Q: What does DFT-HSE06 give for the (111) surface plane of L12 PtNi<sub>3</sub> (8.3 Å slab) (remark: doubtful)?
A: The workfunction is 4.50 eV.

Q: What does PBEsol+DMFT give for Mg<sub>2</sub>MnGaN<sub>4</sub> (magnesium manganese gallium nitride) (space group Pmn2<sub>1</sub>)?
A: The largest screened d-shell local moment in the paramagnetic phase is 1.918 Bohr magnetons and the largest instantaneous d-electron local moment is 2.420 Bohr magnetons.

Q: What does DFT-PBEsol give for a (110) film of WMoPt4 (about 8 Å thick, with Ti for the outermost Mo)?
A: The workfunction is 5.00 eV.

Q: What does HSEsol give for Ti<sub>9</sub>MnGe<sub>7</sub> (titanium manganese germanide) (space group P-31m) (pair in the far arrangement) (remark: doubtful: it includes the strain energy of another functional's geometry)?
A: The E(pair) − E(isolated defects) is 0.208 eV.

Q: What does PET-OMAD-S (machine-learned potential) give for the (100) surface of Au5Zn2 (space group C2/c) (12.7 Å film)?
A: The specific surface energy is 1.28 J m-2.

Task: estimate the r2SCAN+D3(BJ) result for the (010) surface plane of SrYAuSe<sub>3</sub> (strontium yttrium gold selenide) (space group P2<sub>1</sub>/m) (8.2 Å slab).
Answer: specific surface energy 0.70 J m-2

Task: estimate the DFT-PBEsol result for a neutral vacancy on the vanadium sublattice (v<sub>V</sub>) in Ti<sub>2</sub>V<sub>2</sub>C<sub>3</sub>N (space group R-3m) (32-site supercell).
Answer: density of electronic states g(E) within roughly 0.4 eV on either side of the Fermi level 0.330 states/eV per atom

Q: What does DFT-HSE06 give for a neutral vacancy on the selenium sublattice (V<sub>Se</sub>) (site 3 of 3) in Ca<sub>4</sub>MgSe<sub>5</sub> (calcium magnesium selenide) (space group R-3m) (supercell size: 40 atoms, reference: pure elements)?
A: The defect formation enthalpy ΔH<sub>f</sub> is 4.65 eV.

Q: What does DFT-r2SCAN give for Zn<sub>2</sub>GaPN<sub>4</sub> (space group Pmn2<sub>1</sub>)?
A: The volume per atom is 10.6 A^3/atom.

Task: estimate the DFT (LDA) result for Si<sub>8</sub>CGe<sub>7</sub> (space group Pm).
Answer: density of electronic states g(E) within roughly 0.4 eV on either side of the Fermi level 0.077 states/eV per atom

Task: estimate the DFT-PBEsol result for the (10-10) surface plane of CeCuAl intermetallic (space group P-62m) (5.9 Å slab).
Answer: density of electronic states g(E) within roughly 0.2 eV on either side of the Fermi level 3.007 states/eV per atom, spin polarisation near the Fermi level 66.75 % and maximum local spin moment 0.935 Bohr magnetons

Task: estimate the DFT-PBEsol result for Cu<sub>5</sub>CoPt<sub>2</sub>Ni<sub>6</sub> intermetallic (space group Cm).
Answer: D<sub>calc</sub> 11.53 g/cc, mean NN distance 2.462 angstrom, a-axis lattice constant 20.97 angstrom, length of lattice vector b 2.579 angstrom, c lattice constant 5.989 angstrom and conventional unit cell angle β 95.62 deg

Task: estimate the DFT-r2SCAN result for Y2LuNi3In3 (space group Amm2).
Answer: volume per atom 19.7 A^3/atom

Q: What does DFT-r2SCAN give for the (11-20) surface of HfMoN2 (space group P-6m2) (4.4 Å film)?
A: The workfunction is 3.92 eV.

Task: estimate the PBEsol+D3(BJ) result for an iodine dopant on a chlorine site (I<sub>Cl</sub>) in BaBi<sub>4</sub>O<sub>6</sub>Cl<sub>2</sub> (space group I4/mmm) (on 1 of 4 sublattice sites).
Answer: density of electronic states g(E) within roughly 0.4 eV on either side of the Fermi level 0.173 states/eV per atom

Q: What does DFT (LDA) give for a neutral vacancy on the cobalt sublattice (V<sub>Co</sub>) (site 1 of 2) in Mn<sub>4</sub>RhCo<sub>3</sub> intermetallic (space group I4/mmm) (32-site supercell)?
A: The density of electronic states g(E) within roughly 0.4 eV on either side of the Fermi level is 1.031 states/eV per atom, the spin polarisation near the Fermi level is 52.28 %, the total spin magnetic moment of the cell is 60.76 Bohr magnetons and the maximum local spin moment is 2.743 Bohr magnetons.